1. Cd₃ZnCr₈S₁₆ (P6₃mc): r²SCAN ρ_calc 4.16 g/cc, E_hull (compound itself excluded from the hull) 27 meV/atom, atomisation energy per atom 3.85 eV atom⁻¹
2. YGe₂N₃ (Cmce): r²SCAN volume 15.1 Å³/atom
3. SnMo₂Se₅ (P1): r2SCAN+rVV10 ρ_calc 6.43 g/cc, E_hull (compound itself excluded from the hull) 20 meV/atom, atomisation energy per atom 4.29 eV atom⁻¹
4. ZnAl2SiN4 (Cmc21): r²SCAN magnetic moment per atom 0.00 μB/atom
5. bismuth indate (Pna2₁): HSE06 with spin-orbit coupling HSE06 band-gap energy (SOC included) 3.75 eV, VBM spin splitting (HSE06) 0.000 meV, αR (VBM, HSE06) 0.02 eV Å, CB-edge spin splitting Δc from HSE06 31 meV, ΔE_valley (VBM, HSE06) 0.000 meV, offset of the smallest direct gap above the band gap from the HSE06 hybrid functional with spin-orbit interaction 0.12 eV
6. Li11CoGa4 (P-43m): r²SCAN bulk modulus K 31 GPa
7. CoSi2Bi (P-3): r2SCAN+rVV10 ρ_calc 7.21 g/cc, E_hull (compound itself excluded from the hull) 46 meV/atom, atomisation energy per atom 4.56 eV atom⁻¹, electronic density of states at the Fermi level N(EF) 0.24 per eV per atom
8. HfAlC (P4/nmm): r²SCAN ρ_calc 8.80 g/cc, E_hull (compound itself excluded from the hull) 124 meV/atom, atomisation energy per atom 6.48 eV atom⁻¹, electronic density of states at the Fermi level N(EF) 0.30 per eV per atom
9. Sr2NiPd3 (R-3m), double counting: fixed, bands: r2scan, kelvin: 600: r2SCAN+DMFT at 600 K with a fixed double counting spectral weight on magnetic ions normalised to the total at the poorer edge of the DMFT energy gap, assigned 0 if there is no gap or a broad band sets it 0.00 %
10. Ba₂HfNbTe₆ (P2₁/m): r2SCAN+rVV10 formation enthalpy -1.24 eV atom⁻¹
11. vanadium(V) oxide(1 0 1̄) (C2/m): r2SCAN+rVV10 (remark: perhaps lowered by a distortion) surface energy per unit area 0.18 J m-2
12. Zr2CrGe2C (R-3m): r²SCAN largest atom-resolved magnetic moment 2.88 μB, saturation magnetization 0.00 T, modulus of the electron spin polarization P(EF) 0.00 %, ferromagnetic stabilization energy relative to the lowest competing magnetic order -117 meV per magnetic atom
13. LaFe₂SbO₆ (Cmc2₁): r2SCAN+U largest atom-resolved magnetic moment 3.85 μB, saturation magnetization 0.00 T, ferromagnetic stabilization energy relative to the lowest competing magnetic order -235 meV per magnetic atom
14. CuCoB₂O₅ (P2₁/c): r2SCAN+U magnetic moment per atom 0.22 μB/atom
15. PtHf₂S₅ (Pm): r2SCAN+rVV10 volume 21.4 Å³/atom
16. YPdRuO₅ (Pbam): HSE06 calculated min. direct gap 0.61 eV, ρ_calc 6.54 g/cc